DFT results

Within PBEsol, the Se adatom on the (111) surface of copper (Cu) [Fm-3m] (surface: vicinal (557) (no reconstruction), step: type A (close-packed, square microfacet), terrace width: 12.4 Å, coverage: 1 Se per 7.6 Å of step, site: terrace-center hcp, coordination: 3 terrace Cu) (remark: converged only to about 0.04 eV) is found to have a work function change relative to the clean surface of 0.12 eV. Tin as a solute on the (0001) face of elemental ruthenium (Ru) [P6_3/mmc] (Sn substituting for a mid-terrace surface Ru atom, one per 8.1 Å of step, close-packed A step (square microfacet), unreconstructed vicinal (01-19) surface, alternating A and B steps, mean terrace width 10.5 Å) was studied in PBEsol (remark: converged only to about 0.04 eV), where its work function change relative to the clean surface equals -0.04 eV.